First-principles data

SG4 predicts that Cl-site F (1-fold site) in Cl8Hg2PdRb2 in C2/m, #12 (1 of 16 replaced) (remark: doubtful: it includes the strain energy of another functional's geometry) has a substitutional energy of -1.1 eV.
MACE-MPA-0 (machine-learned potential) gives Cu2Ni3Pd2 in Cm an atomic volume of 13 Å³ per atom.
hybrid DFT (HSE06) gives Na-site Mn in elpasolite F6InNaRb2 (1 of 4 replaced) (remark: doubtful: the moment doesn't fit the electron count, so bands are partly filled on this k-mesh) a theoretical widest band gap in the vicinity of the Fermi level of 4.584 eV, a theoretical E_LUMO − E_HOMO of 0.000 eV, a total spin magnetic moment of the cell of 5 Bohr magnetons and a maximum local spin moment of 4.517 Bohr magnetons.
DFT (PBEsol) predicts that Ni-site Mn in L12 FeNi3 (1 of 24 replaced) has a substitutional energy of 0.5 eV.